* low-density amorphous structure of InGaZnO4 at 5.24 grams per cubic centimetre, O atom (bonded to 1 In, 1 Ga and 2 Zn; 3.01 Å from the defect) at an O vacancy holding one H (charge +1; as H on metal; the missing O was bonded to 1 Ga and 2 Zn; nearest metals Ga at 1.9 Å, Zn at 2.1 Å, Zn at 2.2 Å, Zn at 3.0 Å and Ga at 3.0 Å): DFT (r2SCAN) (remark: not checked against measurements; a learned potential made the glass; includes a lasting rearrangement of the glass; without the cell's charged background, about 0.2 eV higher per unit of positive charge; with the core hole its sign may differ) ΔEB(O 1s, initial state) with respect to the pristine-film O average 0.47 eV, O 1s binding energy shift without final-state effects, relative to the same atom in the absence of the defect 0.20 eV